Calculated properties

Pb₂ZnO₃ in #99 / PBE0 / calculated widest gap near the Fermi level: 3.198 eV / calculated gap between filled and empty levels: 3.198 eV
Pb₂SnSSe₂ in #156 / DFT-PBE / volume: 28.3 Å³ per atom
Sr₂HfZrO₆ in #14 / MACE-MPA-0 (machine-learned potential) / shear modulus (Hill average): 86.17 GPa / Young's modulus (Hill average): 217.5 GPa / Poisson's ratio (Hill average): 0.262 / longitudinal speed of sound in a polycrystal: 6.482 km/s / transverse speed of sound in a polycrystal: 3.681 km/s / elastic Debye temperature: 504.1 K
ordered PbS₀.₅Se₀.₅ (110) surface in #123, film 12.0 angstroms in thickness / DFT-PBE (remark: doubtful: it includes the strain energy of another functional's geometry) / surface energy: 0.16 J/m²
CoAgAs₂ in #164 / SevenNet-l3i5 (machine-learned potential) / elastic constant C44: 16.62 GPa / Poisson's ratio (Hill average): 0.423 / longitudinal speed of sound in a polycrystal: 3.977 km/s / transverse speed of sound in a polycrystal: 1.455 km/s / elastic Debye temperature: 190.1 K
Hg₂Zn₃S₃Se₂ in #8 / PBE0 / calculated band gap: 1.52 eV
ordered Sn₀.₂Si₀.₈C in #156, V_Si[0] defect (site 2 of 4), supercell of 30 atoms / DFT-PBEsol (remark: doubtful: the moment doesn't fit the electron count, so bands are partly filled on this k-mesh) / calculated widest gap near the Fermi level: 0.489 eV / calculated gap between filled and empty levels: 0.000 eV
CdTiCl₆ in #5 / PET-MAD-S 1.6+D3(BJ) (machine-learned potential) (remark: without LO-TO splitting) / highest zone-center phonon: 337 cm⁻¹